r2SCAN+rVV10 gives SnAsI5 (space group P-1) a calculated band gap of 1.13 eV.
HSE06 hybrid DFT gives MnTe2O5 (space group P42/nbc) a calculated band gap of 3.19 eV.
r2SCAN meta-GGA gives Ce2PoO6 (space group P-3m1) a calculated band gap of 1.80 eV.
HSE06 hybrid DFT gives K2TeBr4 (space group I4/mmm) a calculated band gap of 2.57 eV.
r2SCAN+U predicts that SrMn2V2O8 (space group I41cd) has a calculated band gap of 2.42 eV.
HSE06 hybrid DFT gives MnHf3N4 (space group I4/mmm) a calculated band gap of 0.00 eV.
HSE06 hybrid DFT gives Ce2NiO2Se2 (space group P-4m2) a calculated band gap of 0.00 eV.
HSE06 hybrid DFT predicts that Ba2InBiAs (space group P21/m) has a calculated band gap of 0.00 eV.
HSE06 hybrid DFT gives Na4YPu3S8 (space group R-3m) a calculated band gap of 2.33 eV.
HSE06 hybrid DFT gives ZnCrRhO4 (space group Imma) a calculated band gap of 3.02 eV.
r2SCAN meta-GGA gives Fr2KRhF6 (space group Fm-3m) a calculated band gap of 2.73 eV.
HSE06 hybrid DFT gives Na3Cr2PaSe6 (space group C2/m) a calculated band gap of 0.61 eV.
HSE06 hybrid DFT gives Ba2CdTe2F2 (space group P-4m2) a calculated band gap of 2.61 eV.
HSE06 hybrid DFT predicts that NiZr2N2 (space group I4/mmm) has a calculated band gap of 0.00 eV.
HSE06 hybrid DFT gives Cs3CoF5 (space group I4/mcm) a calculated band gap of 5.15 eV.
r2SCAN meta-GGA gives CaIrGa (space group Pnma) a calculated band gap of 0.00 eV.
HSE06 hybrid DFT predicts that Ba5Cr3O12F (space group P63) has a calculated band gap of 2.39 eV.
r2SCAN+U+rVV10 gives Tl2NiBr6 (space group Fm-3m) a calculated band gap of 0.00 eV.
r2SCAN meta-GGA predicts that Pt6Zn5Si (space group Immm) has a calculated band gap of 0.00 eV.
r2SCAN+rVV10 predicts that KGdSeS (space group R3m) has a calculated band gap of 2.41 eV.
r2SCAN meta-GGA predicts that CsLi6TaO6 (space group R-3m) has a calculated band gap of 4.88 eV.
r2SCAN+rVV10 gives PdPt2Te6 (space group P-31m) a calculated band gap of 0.00 eV.
HSE06 hybrid DFT predicts that Rb3PdO2 (space group Pnnm) has a calculated band gap of 1.81 eV.
HSE06 hybrid DFT gives CdF2·H2O (space group Cmc21) a calculated band gap of 5.34 eV.